Computed values

compound; case; theory; internuclear distance of the scissile Ga–N bond to the leaving group [Å]; imag. freq. (abs. value) [1/cm]; d(Ga–O) of the forming bond [Å]; forming bond–leaving group bond angle [°]
first transition state in the aqueous cleavage of the Ga-N bond of GaCl2(H2O)-NHGa(OH)2(H2O) (a cluster model of GaN) by H2O2 (keeping its O-O bond); "3 further explicit waters, etchant at 1 mol/L, a path on which the metal first binds the new group; at this point: Ga-O forms and H transfer"; B3LYP-D4/C-PCM; 1.993; 613; 2.231; 90